When Au5In [No. 187] is calculated with optPBE-vdW, the density of states within about 0.2 eV of the Fermi energy is 0.307 states/eV per atom.
When ZrMo2Si6 [No. 21] is calculated with r2SCAN+rVV10 (remark: doubtful: the average over energy may be far from the value at the Fermi level itself, and can even change the other way), the density of states within about 0.2 eV of the Fermi energy is 0.238 states/eV per atom.
We ran LDA on MgPdAgIn [No. 216] and found that its density of states within about 0.2 eV of the Fermi energy is 0.298 states/eV per atom and its average vF is 11.87 10⁵ m/s.
When Cd4SnSe5 [No. 139] (+2% uniaxial strain along [110], other dimensions held) is calculated with LDA, the density of states within about 0.2 eV of the Fermi energy is 0.192 states/eV per atom, the strain energy is 3.268 meV atom⁻¹ and the uniaxial tensile stress (negative in compression) is 2.265 GPa.
When HfCu3S4 [No. 121] (on the lattice of TiCu3S4) is calculated with GGA-PBEsol, the density of states within about 0.2 eV of the Fermi energy is 1.007 states/eV per atom.
When ordered Hf0.5Zr0.5Mo2 [No. 216] is calculated with WC, the density of states within about 0.2 eV of the Fermi energy is 0.545 states/eV per atom.
When Y2Pt3AuAl2 [No. 156] is calculated with N12-SX, the density of states within about 0.2 eV of the Fermi energy is 0.457 states/eV per atom.
We ran HSE on SiAs [No. 107] (on the lattice of GeAs) and found that its density of states within about 0.2 eV of the Fermi energy is 0.195 states/eV per atom and its average vF is 16.39 10⁵ m/s.
When MnNi3S4 [No. 215] (-0.75% biaxial strain in the (110) plane) is calculated with r²SCAN, the density of states within about 0.2 eV of the Fermi energy is 0.520 states/eV per atom, the strain energy is 0.761 meV atom⁻¹ and the average of the two in-plane principal stresses (tension taken as positive) is -0.966 GPa.
When Mo3In [No. 123] (on the lattice of Ta3In) is calculated with HSE, the density of states within about 0.2 eV of the Fermi energy is 0.479 states/eV per atom and the average vF is 4.692 10⁵ m/s.
We ran r²SCAN on ZnRh2In [Fm-3m] and found that its density of states within about 0.2 eV of the Fermi energy is 0.310 states/eV per atom.
When ZrCuAg2 [No. 119] (on the lattice of ZrAuAg2) is calculated with HSE, the density of states within about 0.2 eV of the Fermi energy is 0.570 states/eV per atom and the average vF is 4.528 10⁵ m/s.
When GaSiSb [No. 164] (on the lattice of GaGeSb) is calculated with r2SCAN+SOC, the density of states within about 0.2 eV of the Fermi energy is 0.035 states/eV per atom.
When LaCaAuAg [No. 216] (on the lattice of SrCaAuAg) is calculated with r2SCAN+SOC, the density of states within about 0.2 eV of the Fermi energy is 0.712 states/eV per atom and the average vF is 4.363 10⁵ m/s.
We ran HISS on NbRu2Cu [P4/mmm] and found that its density of states within about 0.2 eV of the Fermi energy is 0.476 states/eV per atom, its average vF is 5.610 10⁵ m/s, its G_Hill is 111.8 GPa, its VRH-averaged elastic modulus E is 294.5 GPa, its C11 is 398.9 GPa and its C12 is 142.5 GPa.
When D022 TaPd3 [No. 139] (-1.5% biaxial strain in the (001) plane) is calculated with r²SCAN, the density of states within about 0.2 eV of the Fermi energy is 0.327 states/eV per atom, the average vF is 5.708 10⁵ m/s, the strain energy is 7.591 meV atom⁻¹ and the average of the two in-plane principal stresses (tension taken as positive) is -5.481 GPa.